First-principles data

formula & symmetry & case & method & remark & density of states within about 0.2 eV of the Fermi level [states/eV per atom] \\
\hline
monoclinic Pd2Au6Al & C2/m & (110)-oriented surface, 5.8 Å film & DFT-r2SCAN & doubtful & 0.290 \\
orthorhombic PtCu & Pmc21 & (110)-oriented surface, 7.9 Å film & DFT-PBEsol & - & 0.872 \\